When TiGeO4 (I41md) is calculated with r2SCAN, the G-modulus is 128 GPa and the Young's modulus E is 326 GPa.
We ran r2SCAN on Ba3Nb4O12(411) surface (Im-3m, cubic) and found that its surface energy is 1.1 J m-2.
When Bi4STe5 (Cm, monoclinic) is calculated with Boltzmann equation in r2SCAN+rVV10, the fraction of the phonon thermal conductivity carried by interband tunneling at 300 K (r2SCAN BTE) is 11.65 %, the κ_L,max/κ_L,min at 300 K (r2SCAN, BTE) is 3.24, the minimum over directions of the lattice thermal conductivity κ_l at 300 K from r2SCAN Boltzmann transport is 0.44 W/(m K), the r2SCAN BTE mode-averaged phonon linewidth normalized by frequency at 300 K is 3.49 % and the mean κ_lat at T = 300 K obtained by solving the phonon Boltzmann equation with r2SCAN force constants is 1.07 W/(m K).
We ran r2SCAN on CuSi2Y(131) surface (Cmcm, orthorhombic) and found that its vacuum work function is 4.3 eV.
We ran r2SCAN on O8Pb2Ti3 (Cm, monoclinic) and found that its E_form is -2.7 eV per atom.
We ran r2SCAN on orthorhombic InLiS2 and found that its theoretical minimum vertical gap between the valence and conduction bands is 2.76 eV. As measured, InLiS2 (Pna21) has a band gap of 3.57 eV (298 K).
We ran Boltzmann equation in r2SCAN on Mg2SnSiAs4 (I-4) and found that its fraction of the phonon thermal conductivity carried by interband tunneling at 300 K (r2SCAN BTE) is 0.39 %, its κ_L,max/κ_L,min at 300 K (r2SCAN, BTE) is 1.01, its minimum over directions of the lattice thermal conductivity κ_l at 300 K from r2SCAN Boltzmann transport is 14.23 W/(m K), its r2SCAN BTE mode-averaged phonon linewidth normalized by frequency at 300 K is 0.64 % and its mean phonon thermal conductivity at 300 K calculated with the r2SCAN functional is 14.3 W/(m K).
When CIn2Th3 (P4132, cubic) is calculated with r2SCAN, the G-modulus is 27 GPa and the Young's modulus E is 74 GPa.